DFT results

F on O's site in amorphous In-Ga-Zn oxide (In:Ga:Zn = 1:2:1), mean over sites by HSE06 (relaxed in HSE06) (remark: a learned potential made the glass; not checked against measurements; some of its traps are shallow in r2SCAN, and may ionise in a larger cell) => transition level below conduction band (+1/-1) -0.49 eV
Si(111) covered with hydrogen except at the reacting site, band of the wag of PH2 bonded to Si (one mode per cell) at the reacting site after the step PH3(g) → PH2* + H* (at two neighbouring top atoms (bare Si and bare Si)), 1.2 nm² supercell by rev-vdW-DF2 (remark: not checked against measurements; the product may have lower forms) => infrared intensity (per cell, field normal to the surface) 0.4 km/mol
Zn-substituted GaN (P63mc, Ga-site dopant fraction 2.08%, dopant density 9.2×10²⁰ cm⁻³), neutral dopants arranged periodically, fixed undoped r2SCAN cell, without spin-orbit interaction by TASK on r²SCAN geometries (remark: not checked against measurements) => Fermi level below the valence band edge 0.106 eV, Fermi level below the conduction band edge 3.025 eV
single aluminum adatom on a bare GaN(10-10) surface by r²SCAN+rVV10 (remark: this method missed its lab check on metal adatoms) => adsorption energy from the free atom (negative if bound) -3.089 eV
amorphous HfO2 on amorphous InGa3Zn2O8, Ga atom (bonded to 4 O at 1.82 to 1.95 Å; 2.5 Å from the defect's centre; 5.1 Å into the amorphous InGa3Zn2O8 from the interface) at an O vacancy (charge +2; 4.1 Å into the amorphous InGa3Zn2O8 from the interface) in a stack by r²SCAN ΔSCF on HSE06 geometries (remark: atoms' shifts narrowly missed their lab check; one small model of the interface; includes a wider rearrangement of the stack; atoms move off their sites) => core-level Ga 2p binding-energy shift (relative to the mean line inside the amorphous InGa3Zn2O8 without the defect) 0.78 eV
NH2 on Ru(0001) in the presence of preadsorbed acac (2.5 ligands/nm²), 1.59 nm² cell, acac: acetylacetonate by r²SCAN+rVV10//rev-vdW-DF2 (remark: the same calculation in rev-vdW-DF2 missed its lab check on clean surfaces; the clean surface's cell may differ in width) => change in adsorption energy from the clean surface (positive if weaker) -0.07 eV
aqueous conversion of [Cu(C4H4O6)(H2O)2]⁻ (roughly seesaw, singlet, ligand bound by 2 alcohol OH, protonated at coordinated alcohol O ×2) to [Cu(C4H4O6)(H2O)]⁻ (T-shaped, singlet, ligand bound by 1 alcohol OH and 1 carboxyl O, protonated at alcohol O and coordinated alcohol O), balanced by liquid water; ligand, in any protonation state: L-tartrate by PBE0-D3(BJ)/SMD//B3LYP-D4 with no outer waters (remark: not checked against measurements) => standard Gibbs energy change at 25 °C -6.6 kJ/mol
α-quartz O2Si, oxygen-site carbon, total spin moment of 1 μB in the -1 charge state and 0 μB in the -2 charge state by HISS (remark: such values missed their lab check) => vertical photoionization energy (electron release from charge -2) 4.28 eV, vertical emission energy if radiative (hole capture at charge -2) 4.70 eV
O interstitial in 5:1:3 (In:Ga:Zn) amorphous In-Ga-Zn oxide, at a site where it rests at charge 0 as a peroxide ion, with O bonded to Ga at 2.03 Å, Zn at 2.14 Å, In at 2.37 Å, and O bonded to Zn at 2.13 Å, Zn at 2.21 Å, In at 2.31 Å, Fermi level at the conduction band minimum, against ½O2 by DD-PBE0 (remark: a learned potential made the glass; not checked against measurements, and a related check on crystals missed; a single hole may be bound too weakly; one site in one model) => formation energy (charge -1) -0.02 eV
bare MgO(100), F atom (bonded to 2 Mg of the surface) of reacted F2 (split into 2 × F (on Mg)), coverage 0.71 per nm² by r²SCAN on r²SCAN+rVV10 geometries (remark: other products may be lower) => Bader charge of F (ground state) -0.88 e, Bader charge of F (with the core hole, counting its charge) -0.02 e, adsorbate's gain of Bader electrons with the core hole (which overstates the charge transfer) 0.15
gas-phase dissociation CoCl2(PMe3) → CoCl2 + PMe3 by PBE0-D3(BJ)//ωB97X-D3(BJ) (remark: not checked against measurements) => bond dissociation energy at 0 K 1.44 eV
free-standing (110) slab of tetragonal (P42/nmc) Hf0.5Zr0.5O2 with 8 cation layers, hkl relative to a 3.6 Å × 3.6 Å × 5.2 Å cell, alternating Hf and Zr cation planes, unpassivated by r²SCAN+rVV10 (remark: not checked against measurements; it may have no barrier to the lower form; only metastable) => polar displacement of the cations relative to the anions in the film's middle (in-plane magnitude) 0.079 Å, polar displacement of the cations relative to the anions in the film's middle (out-of-plane magnitude) 0.000 Å